DFT results

compound & symmetry & theory & remark & cell volume per atom [Å³/atom] \\
\hline
Fe2Ga2Te5 & P-3m1 & r2SCAN+rVV10 & not the ground state & 27 \\
Cd$_{4}$ZnSeTe$_{4}$ & I$\bar{4}$m2 & AM05 & - & 32 \\
ScZrCoZn & P4mm & DFT-PBEsol & - & 17 \\
Pb$_{4}$MgS$_{3}$Se$_{2}$ & I4mm & DFT (r2SCAN) & - & 26 \\